crystal  symmetry  functional  incompressibility [GPa]
Cd2PdO4  P4_122  DFT-r2SCAN  141
VRu4Ge3  Im-3m  DFT-r2SCAN  247
GdHf16V(CN2)9N18  P3  DFT-r2SCAN  171
Zr3Zn17  Im-3  DFT-r2SCAN  99
V6N7  P-6m2  DFT-r2SCAN  343
Ca3Sn2O7  Cmc2_1  DFT-r2SCAN  147
MoB2O6  Pmn2_1  DFT-r2SCAN  22
half-Heusler MgNiBi  F-43m  DFT-r2SCAN  78